{"compound": "Ca16Zr15MoO48", "space_group": "P-1", "method": "r2SCAN0", "remark": "the magnetic order is undecided", "net magnetic moment μ [μ_B/atom]": 0.03}
{"compound": "LaNiZn", "space_group": "P-62m", "method": "r2SCAN+rVV10", "net magnetic moment μ [μ_B/atom]": 0.00}
{"compound": "Cs2CaH4", "space_group": "I4/mmm", "method": "r2SCAN+rVV10", "net magnetic moment μ [μ_B/atom]": 0.00}
{"compound": "GeF2", "space_group": "P2_12_12_1", "method": "r2SCAN meta-GGA", "net magnetic moment μ [μ_B/atom]": 0.00}
{"compound": "NaBiGeTe3", "space_group": "P3m1", "method": "r2SCAN+rVV10", "net magnetic moment μ [μ_B/atom]": 0.00}
{"compound": "DyMgAg", "space_group": "P-62m", "method": "r2SCAN meta-GGA", "remark": "4f moments left out", "net magnetic moment μ [μ_B/atom]": 0.00}
{"compound": "Sr16ZrGe15O48", "space_group": "Fm-3m", "method": "r2SCANh", "net magnetic moment μ [μ_B/atom]": 0.00}
{"compound": "SmRh2Pt", "space_group": "R-3m", "method": "r2SCAN meta-GGA", "remark": "4f moments left out", "net magnetic moment μ [μ_B/atom]": 0.00}
{"compound": "alpha-Ge3N4", "method": "r2SCAN meta-GGA", "net magnetic moment μ [μ_B/atom]": 0.00}
{"compound": "Fe5Co4", "space_group": "I4/mmm", "method": "r2SCAN meta-GGA", "net magnetic moment μ [μ_B/atom]": 2.39}
{"compound": "Ca2GeO4", "space_group": "Pbam", "method": "HSE06 hybrid DFT", "net magnetic moment μ [μ_B/atom]": 0.00}
{"compound": "ZnAl10O16", "space_group": "R3m", "method": "r2SCAN meta-GGA", "net magnetic moment μ [μ_B/atom]": 0.00}
{"compound": "Ca2FeO4", "space_group": "Cmce", "method": "r2SCAN+U", "remark": "the magnetic order is undecided", "net magnetic moment μ [μ_B/atom]": 0.57}
{"compound": "Ga4Al2O9", "space_group": "P-3c1", "method": "r2SCAN+rVV10", "net magnetic moment μ [μ_B/atom]": 0.00}
{"compound": "FeRhSb6", "space_group": "C2/m", "method": "r2SCAN+rVV10", "net magnetic moment μ [μ_B/atom]": 0.00}
{"compound": "Zn15BeO16", "space_group": "Cm", "method": "r2SCANh", "net magnetic moment μ [μ_B/atom]": 0.00}